We ran BLYP on BaAl2P2 (space group P63/mmc) (remark: doubtful) and found that its density of states within about 0.2 eV of the Fermi energy is 0.026 states/eV per atom.